Relaxed structures from a DFT study of Mg on Si's site next to P on C's site in SiC (P63mc); 4H polytype, on the quasi-cubic site of C and the quasi-cubic site of Si

They can include metastable forms, forms that only their symmetry keeps from distorting, and reference structures, such as a clean host or a free molecule. Many lattices were held, and may come from another functional. Learned potentials proposed many of the starting structures, and made any amorphous part.

A supercell with the defect (79 C, 1 Mg, 1 P and 79 Si atoms, net moment 1 μB), relaxed in HSE06:
160
Lattice="-6.1558 10.6622 0 7.6948 -2.6655 -10.0772 -12.3116 -5.3311 0" pbc="T T T"
Si -4.662 2.627 -10.07
Si -1.493 2.646 -10.061
P -3.076 5.294 -8.312
C -6.151 -5.309 -8.188
C -3.104 -5.328 -8.188
C -7.692 -2.671 -8.188
C -4.614 -2.658 -8.191
C -1.54 -2.666 -8.189
C 1.515 -2.63 -8.197
C 4.648 -2.624 -8.195
C -9.206 -0.001 -8.189
C -6.158 -0.023 -8.188
C -3.075 0.002 -8.187
C 0.002 -0.001 -8.19
C 3.077 0 -8.193
C -4.651 2.614 -8.183
C -1.504 2.621 -8.177
C -10.771 2.667 -8.189
C -7.702 2.662 -8.192
C 1.547 2.665 -8.189
C -6.214 5.329 -8.196
C 0.062 5.334 -8.188
Si -4.629 -6.219 -7.561
Si -3.084 -3.551 -7.56
Si -0.004 -3.556 -7.56
Si -6.148 -3.543 -7.555
Si -7.69 -0.901 -7.557
Si -4.613 -0.892 -7.556
Si -1.537 -0.89 -7.562
Si 1.528 -0.873 -7.561
Si 4.631 -0.86 -7.566
Si -6.183 1.74 -7.558
Si -9.236 1.774 -7.561
Si -3.077 1.772 -7.551
Si 3.081 1.772 -7.564
Si -7.735 4.443 -7.566
Si 1.581 4.444 -7.558
Si 0.007 7.111 -7.554
Si 0.023 1.749 -7.549
Si -4.8 4.341 -7.492
Si -1.355 4.347 -7.486
Si -3.074 7.292 -7.517
C -7.699 -6.217 -5.67
C -9.24 -3.56 -5.674
C -3.081 -3.551 -5.661
C -6.152 -3.548 -5.657
C -10.762 -0.891 -5.66
C -7.694 -0.893 -5.665
C -4.615 -0.888 -5.658
C -1.537 -0.888 -5.669
C 1.535 -0.888 -5.663
C -12.312 1.776 -5.657
C -9.236 1.775 -5.663
C -6.164 1.775 -5.67
C -3.078 1.788 -5.665
C 0.004 1.771 -5.657
C -10.778 4.442 -5.666
C -7.702 4.44 -5.671
C -6.149 7.102 -5.669
C -4.648 4.424 -5.628
C -1.505 4.427 -5.623
C -3.076 7.131 -5.645
Si -6.163 -5.331 -5.055
Si -7.704 -2.671 -5.052
Si -1.529 -2.668 -5.054
Si -3.074 0.01 -5.05
Si -9.233 5.331 -5.057
Si -3.077 5.328 -5.063
Si -10.769 -2.668 -5.037
Si -4.614 -2.66 -5.017
Si -12.29 0.004 -5.018
Si -9.226 -0.001 -5.035
Si -6.157 0.004 -5.049
Si 0 -0.003 -5.033
Si 3.074 0 -5.042
Si -13.842 2.675 -5.03
Si -10.771 2.667 -5.04
Si -7.698 2.666 -5.042
Si -4.625 2.651 -5.022
Si -1.531 2.654 -5.018
Si -6.172 5.333 -5.024
Si -4.622 8.003 -5.028
C -9.238 -5.334 -3.152
C -10.78 -2.667 -3.151
C -7.723 -2.677 -3.18
C -6.159 0.021 -3.179
C -3.072 0.025 -3.179
C -7.694 2.669 -3.155
C -12.33 5.318 -3.173
C -9.218 5.323 -3.174
C -3.077 5.329 -3.166
C -7.667 7.987 -3.181
C -4.616 -2.654 -3.094
C -12.303 0.005 -3.138
C -9.232 0 -3.146
C -0.001 -0.003 -3.145
C -13.848 2.663 -3.148
C -10.769 2.668 -3.148
C -4.619 2.661 -3.142
C -1.537 2.666 -3.141
C -6.158 5.331 -3.141
C -4.611 7.995 -3.147
Si -10.775 6.167 -2.585
Si -10.775 -4.442 -2.518
Si -7.701 -4.441 -2.53
Si -12.312 -1.774 -2.516
Si -9.246 -1.778 -2.516
Si -6.235 -1.736 -2.543
Si -2.995 -1.731 -2.54
Si -13.85 0.885 -2.523
Si -10.766 0.893 -2.513
Si -7.694 0.896 -2.519
Si -4.615 0.883 -2.524
Si -1.535 0.895 -2.509
Si -12.312 3.547 -2.521
Si -15.384 3.553 -2.519
Si -9.228 3.553 -2.526
Si -6.155 3.554 -2.518
Si -3.078 3.553 -2.522
Si -7.691 6.227 -2.524
Si -4.611 6.219 -2.522
Si -6.143 8.883 -2.511
C -6.388 -1.656 -0.73
C -2.839 -1.649 -0.726
C -10.774 5.913 -0.72
C -10.772 -4.438 -0.623
C -12.321 -1.759 -0.624
C -9.288 -1.778 -0.622
C -13.855 0.879 -0.628
C -10.772 0.897 -0.62
C -7.713 0.925 -0.626
C -4.614 0.883 -0.63
C -1.514 0.935 -0.618
C -12.323 3.523 -0.625
C -9.225 3.545 -0.628
C -15.369 3.555 -0.625
C -6.152 3.558 -0.623
C -3.083 3.556 -0.626
C -13.855 6.224 -0.631
C -7.684 6.229 -0.626
C -4.606 6.22 -0.625
Mg -10.765 8.033 -0.569
C -6.096 8.883 -0.619
Si -10.801 -2.662 -0.003
Si -13.847 -2.644 -0.004
Si -7.73 -2.644 -0.025
Si -12.311 0.006 -0.005
Si -9.237 0 -0.006
Si -6.177 0.007 -0.025
Si -3.043 0.011 -0.027
Si 0.003 0.001 -0.007
Si -13.856 2.646 -0.002
Si -16.9 2.665 -0.003
Si -10.771 2.666 0
Si -7.687 2.672 0
Si -4.617 2.658 -0.01
Si -15.394 5.332 -0.007
Si -6.146 5.334 -0.005
Si -3.079 5.324 -0.003
Si -7.657 8.025 -0.02
